Calculated properties

Task: estimate the B3PW91 result for Cr substituting for Co in CoPtF6 [R-3] (1 in 4) (remark: doubtful).
Answer: calculated largest eigenvalue gap in the neighborhood of the Fermi level 1.235 eV

Q: What does HSE06 give for tetragonal CaTaGe [P4/nmm, tetragonal]?
A: The calculated VBM–CBM gap is 0.00 eV.